| compound | symmetry | method | result |
|---|---|---|---|
| Cd2GeI6 | R-3m | r2SCAN+rVV10 shifted to the HSE06 gap | refractive index extrapolated to infinite wavelength 2.43; ε_inf 5.92; n at 589 nm 2.62; zero-frequency electronic birefringence Δn(0) 0.073; birefringence at 589 nm 0.110; νd 9.2 |
| cubic (NH₄)₂SnCl₆ | Fm3̄m | r2SCAN+rVV10 | mean N Bader volume 15.2 Å^3; mean H Bader volume 2.9 Å^3; mean Sn Bader volume 12.2 Å^3; mean Cl Bader volume 29.7 Å^3 |